Computed values

formula & symmetry & case & theory & mean electron effective mass [electron masses] \\
\hline
cadmium sulfate (CdSO4) & F-43m & pressurized to 1.5 GPa & DFT-LDA & 0.56 \\
alpha-Al2O3 & R-3c & -2.4% biaxial strain in the (0001) plane & DFT-LDA & 0.42 \\